1. hexagonal SrCuSn (#194): PET-OMAD-S (machine-learned potential) bulk modulus B 42 GPa
2. trigonal PtSbSe (#156): PET-OMAD-S (machine-learned potential) enthalpy of formation -0.4 eV/atom
3. rhombohedral LaOF (R-3m): r2SCAN+SOC calculated E_g (direct) 4.634 eV
4. SeBr3 (Cm): HSE06+D3 minimum first-shell coordination distance d_min of Br 2.362 Å, maximum first-shell bond length around bromine 2.733 Å